First-principles data

GeTa3S6 in P63/mcm
functional: r²SCAN
11 component of the elastic stiffness tensor in Voigt notation: 198 GPa
12 component of the elastic stiffness tensor in Voigt notation: 51.7 GPa
13 component of the elastic stiffness tensor in Voigt notation: 24.2 GPa
33 component of the elastic stiffness tensor in Voigt notation: 108 GPa
44 component of the elastic stiffness tensor in Voigt notation: 36.5 GPa

Fe$_6$Ge$_2$P in P-62m
functional: r²SCAN
E$_f$: -0.1 eV atom⁻¹